DFT results

B7NP6 in No. 146 / PET-OMat-S+D3(BJ) (machine-learned potential) / Voigt–Reuss–Hill shear modulus 173.7 GPa / Young's modulus (Voigt–Reuss–Hill average) 392.5 GPa / stiffness matrix element C11 418.4 GPa / stiffness matrix element C12 61.59 GPa / stiffness matrix element C13 45.85 GPa / stiffness matrix element C33 446.2 GPa
PbTl2HgBr4 in No. 12 / PET-OMat-S (machine-learned potential) / Voigt–Reuss–Hill shear modulus 4.97 GPa / Young's modulus (Voigt–Reuss–Hill average) 12.79 GPa / polycrystalline Poisson's ratio ν (Hill average) 0.287 / longitudinal wave velocity of the polycrystalline aggregate 1.621 km s⁻¹ / S-wave velocity of the polycrystalline material 0.885 km s⁻¹ / θD^el 88.06 K